Calculated properties

crystal & case & functional & remark & result \\
\hline
T-phase (P42/nmc) HfO₂ (112) film with 8 layers of metal ions and vacuum on both sides & indexing cell 3.6 Å × 3.6 Å × 5.2 Å, O-to-NH substitution density of 1 per 36 Å² per side & r²SCAN+rVV10 & not checked against measurements; it may have no barrier to the lower form; only metastable & ECN of cation layer 1 from each surface, averaged over the two sides 5.4; ECN of cation layer 2 from each surface, averaged over the two sides 6.1; ECN of cation layer 3 from each surface, averaged over the two sides 7.0; ECN of cation layer 4 from each surface, averaged over the two sides 6.4 \\
m-Hf₀.₅Zr₀.₅O₂ (-111) slab in vacuum (P21/c, 2 cation layers) & layered order with Hf and Zr each on every other plane, no surface passivation & r²SCAN+rVV10 & not checked against measurements & CN_eff (cation layer 1 from the higher-E_vac side) 5.8; CN_eff (cation layer 2 from the higher-E_vac side) 5.8 \\